First-principles data

When an O atom (bonded to 3 In; 2.79 Å from the defect) at an O vacancy holding two H (charge +2; as one H on metal and a hydroxyl; the missing O was bonded to 2 In, 1 Ga and 1 Zn; nearest metals Ga at 1.7 Å, Zn at 2.2 Å, In at 2.3 Å, In at 2.3 Å and In at 3.7 Å) in a-InGaZnO4 cooled at a rate of 270 × 10¹² K/s is calculated with r2SCAN (remark: not checked against measurements; a learned potential made the glass; without the cell's charged background, about 0.2 eV higher per unit of positive charge; with the core hole its sign may differ), the initial-state O 1s core-level shift (CLS) from the mean O binding energy in the defect-free film is -0.10 eV and the initial-state chemical shift of the O 1s XPS binding energy from the same atom's defect-free value is 0.30 eV.